Compound  Space group  Case  Theory  Remark  Result
the reaction cyclo[CH2CH2CH2CH2CHCH]* → cyclo[CH2CH2CH2CHCHCH]* + H* on Si/Ti-terminated C54-TiSi2(131) (axes a < b < c)  -  -  harmonic transition-state theory on optB88-vdW//rev-vdW-DF2  the same calculation in rev-vdW-DF2 missed its lab check on barriers  log10 of the forward rate coefficient in s⁻¹ at 200 °C 10.1; log10 of the forward rate coefficient in s⁻¹ at 300 °C 10.7; log10 of the forward rate coefficient in s⁻¹ at 400 °C 11.1; log10(k_rev/s⁻¹) at 300 °C, per site at unit coverages 9.6; base-10 logarithm of the reactive sticking coefficient at 300 °C 0.0
near-interface O vacancy in SiO2/4H-SiC(11-20)  -  3.2 Å into the amorphous SiO2 from interface 1, total charge 0, reaction: Si-Si + H2 → Si-H + H-Si  HISS  one path at one site in one model; may include a change elsewhere in the stack; not checked against measurements  forward activation energy 2.80 eV; backward barrier 3.14 eV; reaction energy -0.34 eV
HCOOH* → HCOO* + H* on Rh(111) with 1.3 hfac ligands per nm² preadsorbed  -  1.57 nm² cell, hfac: hexafluoroacetylacetonate  harmonic transition-state theory on r²SCAN+rVV10//rev-vdW-DF2  the same calculation in rev-vdW-DF2 missed its lab check on clean surfaces' barriers; the slab's lower magnetic state isn't used  log10 of the forward rate coefficient in s⁻¹ at 200 °C 9.8; log10 of the forward rate coefficient in s⁻¹ at 300 °C 10.4; log10 of the forward rate coefficient in s⁻¹ at 400 °C 10.8; log10(k_rev/s⁻¹) at 300 °C, per site at unit coverages 3.9
Si-I  -  C_Si-Sb_Si associate, net spin 1 μB at charge 0 and 0 μB at charge -1  HISS  this method missed its lab check  ε(0/−) − Ev 1.38 eV; Ec − ε(0/−) 0.04 eV
CCCH2CC(O)O* → CCH2CC(O)O* + C* on Ir(100)  -  -  rev-vdW-DF2  not checked against measurements  reaction energy for separately adsorbed reactants and products -0.57 eV
C on O's site with added H near the interface of amorphous SiO2 on amorphous InGaZnO4 (model 2)  -  3.7 Å into the amorphous InGaZnO4 from interface 1  HISS  one site in one model; shallow levels aren't counted; the passivant doesn't stay bonded at the defect; includes a wider rearrangement of the stack; its depth differs with its charge  preferred charge state for a Fermi level at the valence band top of amorphous InGaZnO4 7 e; stable defect charge for the Fermi level at the bottom of the conduction band of amorphous InGaZnO4 -1 e
ferroelectric o-phase (Pca21) HfO2 (111) layer between two grounded Ru (0001) contacts  -  6 cation planes thick, hcp Ru strained to fit the film, abrupt single-domain model, polarization counted from cubic fluorite, with 1 O removed for each outermost cation at its top interface, polarized toward the top interface  r²SCAN+rVV10  not checked against measurements  change in the top electron barrier on going from the stoichiometric to the off-stoichiometric interface -0.73 eV
bare Cu(110)  -  ordered monolayer of the carboxylic acid C13H26O2 (R-COOH → RCOO* + ½ H2, R = dodecyl), 5.58 molecules per nm², 1 per cell  BEEF-vdW on rev-vdW-DF2 geometries  not checked against measurements  WF of the uncoated surface 4.65 eV
interstitial Zr in amorphous InGaZnO4  -  charge +4, mean over cells' lowest sites  r²SCAN  this method missed its lab check; a learned potential made the glass  distance between Zr and the closest atom 1.99 Å
monoclinic ZrO2  P21/c  Se on O's site, charge -1, spin 1/2, on the O site with 3 Zr at a mean 2.09 Å, about C1 symmetry, nucleus: Zr with 7 O at 2.06 to 2.31 Å, 5.59 Å from the atom with the most spin  DD-PBE0 on HSE06 geometries  -  Voronoi atomic spin population ρ 0.005 electrons
interstitial O atom in the vicinity of the a-HfO2/a-SiO2 interface  -  2.1 Å into the amorphous HfO2 from interface 2, bonded to 1 Hf + 1 Si at charge 0, bonded to 2 Hf + 1 Si at charge -2  r²SCAN  one site in one model; the defect moves or rebonds away from this site; its depth differs with its charge; the same calculation in HSE06 missed its lab check  effective electron correlation energy, U_eff, of the defect in charge state -1 -0.24 eV
clean Si(001)-2×1, strained by −1.5% in its plane  -  neutral Te atom on Si's site, 2.29 nm² cell  r²SCAN+rVV10  this method missed its lab check; its electronic state is in doubt; may include the trapping of the dopant's carrier  ΔE(9→4) between dimer rows, negative when favorable -0.61 eV